Computed values

formula  space group  case  theory  remark  highest zone-center phonon frequency [cm⁻¹]
orthorhombic PdAs2  Pnnm  -  PET-MAD-S 1.6 (machine-learned potential)  without LO-TO splitting  258
A15 Mo3Sn  -  -  PET-OMAD-S (machine-learned potential)  without LO-TO splitting  250
tetragonal ZrGaSe  P4/nmm  -  HSE  without LO-TO splitting  230
tetragonal HfInZn  P4/nmm  -  PET-MAD-S 1.6 (machine-learned potential)  without LO-TO splitting  154
orthorhombic CSi7  Pmm2  -  PET-OMAD-S (machine-learned potential)  without LO-TO splitting  692
monoclinic TaNb3PN3  Cm  -  GGA-PBEsol  without LO-TO splitting  547
trigonal SrCu2Se2  P-3m1  -  GGA-PBEsol  without LO-TO splitting  190
orthorhombic ScYPtGa  Amm2  -  GGA-PBEsol  without LO-TO splitting  232
cubic ScCuCoGa  F-43m  on the lattice of ScIrCoGa  GGA-PBEsol  without LO-TO splitting  263
tetragonal Ba2Cd2P2O  I4/mmm  -  r²SCAN  without LO-TO splitting  360
BiGaO3  Pcca  +2.4% uniaxial strain along [001]  GGA-PBEsol  without LO-TO splitting  702
orthorhombic BaMg2O3  Immm  +0.8% biaxial strain in the (100) plane  GGA-PBEsol  without LO-TO splitting  504
KTlInTaSe4  I222  -  r2SCAN+D3(BJ)-ATM  without LO-TO splitting  277
tetragonal Cd2SnPbAs4  I-42m  -  PET-MAD-S 1.6 (machine-learned potential)  without LO-TO splitting  218
orthorhombic Ba2SrO3  Cmcm  at 6 GPa  GGA-PBEsol  without LO-TO splitting  476
ScMnPt2  I4/mmm  -  HSE  without LO-TO splitting  279
Ti2AlC  R-3m  -1% biaxial strain in the (11-20) plane  PET-OMat-S (machine-learned potential)  without LO-TO splitting  664
monoclinic Ta2AgPdAl2  C2/m  -  r²SCAN  without LO-TO splitting  479
KLuIn2Br6  R3  -  GGA-PBEsol  without LO-TO splitting  162
CdHg3Te4  Amm2  -  PET-MAD-S 1.6 (machine-learned potential)  without LO-TO splitting  141
orthorhombic Cd2SSe  Pmn2_1  -  GGA-PBEsol  without LO-TO splitting  277
tetragonal Hg4SSeTe2  I-42m  -  BEEF-vdW  without LO-TO splitting  202
tetragonal HfTaIn4  P4/mmm  +2% biaxial strain in the (001) plane, other dimensions held  MACE-MPA-0 (machine-learned potential)  without LO-TO splitting  157
rhombohedral SrCu4P2  R-3m  -  r²SCAN  without LO-TO splitting  297